Calculated properties

ZrCo<sub>3</sub>Ni<sub>3</sub>Ge<sub>6</sub> (P31m, no. 157)
functional: DFT-PBEsol
DOS within ~0.4 eV of E<sub>F</sub>: 0.685 states/eV per atom

PdCuSn<sub>2</sub> (P-3m1, no. 164), (11-20) slab, 8.2 Å thick layer
functional: DFT-HSE06
computed energy band gap: 0.00 eV

Sc<sub>3</sub>PdGe<sub>3</sub> (C2/m, no. 12), (001) slab, 12.3 Å thick layer
functional: optPBE-vdW
remark: doubtful: it includes the strain energy of another functional's geometry
surface formation energy: 1.37 J/m2

Ca<sub>3</sub>Y<sub>3</sub>As<sub>2</sub>PS<sub>3</sub> (Cm, no. 8)
functional: DFT-r2SCAN
V/N: 24.0 Å³/atom

ordered Zr<sub>0.5</sub>Ti<sub>0.5</sub>SnS<sub>4</sub> (P2/m, no. 10), Cl<sub>S</sub> (next to 2 Sn and 1 Ti), 1-in-16 replacement
functional: PET-OMAD-S (machine-learned potential)
remark: doubtful: it includes the strain energy of another functional's geometry
energy of substitution: -1.05 eV

La<sub>3</sub>Mn<sub>2</sub>Sb<sub>3</sub>O<sub>14</sub> (R-3m, no. 166)
functional: DFT-PBEsol
largest single-site spin moment (m<sub>max</sub>): 4.419 μ_B

BaPd<sub>3</sub>Ga<sub>4</sub> (P4/mmm, no. 123), Al<sub>Ga</sub>, 1-in-16 replacement
functional: DFT-PBEsol
energy of substitution: -0.17 eV

TiVMoCo (F-43m, no. 216), (110) slab, 10.5 Å thick layer
functional: DFT (LDA)
workfunction: 4.78 eV